[PBEsol on r2SCAN+rVV10 geometries] freestanding Hf0.5Zr0.5O2 membrane with (011) faces and 8 cation layers, derived from the polar oIII polymorph (Pca2_1), polar along c, Hf and Zr alternating plane by plane, 1 O²⁻ added at the positive end and 1 O²⁻ removed at the negative end of the polarization, per 37 Å² cell (remark: not checked against measurements; includes the effect of the field from its faces' net charge; the bare film is only metastable; it may have no barrier to the lower form; only metastable): surface charge-pair formation energy E_f with respect to the clean film (per pair, negative when favoured) = 0.085 eV